Simulation summary

r²SCAN+rVV10 gives Co₂FeRuS₅ (#82) a density of 5.17 g/cc, an E_compound − E_competing phases of 86 meV per atom, a cohesive energy of 4.62 eV per atom and a DOS at EF of 0.20 per eV per atom. r²SCAN+rVV10 predicts that CuWNO6 (P1) has a density of 5.74 g/cc, an E_compound − E_competing phases of 70 meV per atom and a cohesive energy of 5.07 eV per atom.